Computed values

diamond cubic Si (Fd-3m), Pd on Si's site, in its lowest form at each charge by hybrid DFT (HSE06) (remark: a charge isn't stable at this strain) => transition level above the valence band top at -2% biaxial strain in the (001) plane in the most favourable orientation (+2/+1) -0.201 eV, transition level above the valence band top at +2% biaxial strain in the (001) plane in the most favourable orientation (+2/+1) -0.167 eV, transition level above the valence band top at -1% strain under uniaxial stress along [110] in the most favourable orientation (+2/+1) -0.051 eV, transition level above the valence band top at +1% strain under uniaxial stress along [110] in the most favourable orientation (+2/+1) -0.046 eV
cubic GaP, phosphorus self-interstitial (P(i)), charge-state-specific ground-state geometry by hybrid DFT (HSE06) (remark: a charge isn't stable at this strain; not checked against measurements) => transition level above the valence band top at -2% biaxial strain in the (001) plane in the most favourable orientation (0/-1) 0.960 eV